Task: estimate the r2SCAN result for La4SbSe2S (Imma).
Answer: average volume per atom 29.5 Å³ per atom

Task: estimate the HSE06 result for Y2SeSTe (Imm2).
Answer: average volume per atom 31.1 Å³ per atom

Task: estimate the PBEsol result for Ti3Nb2 (I4/mmm).
Answer: average volume per atom 16.8 Å³ per atom

Task: estimate the HSE06 result for Sc6As4TeS (C2/m).
Answer: average volume per atom 20.7 Å³ per atom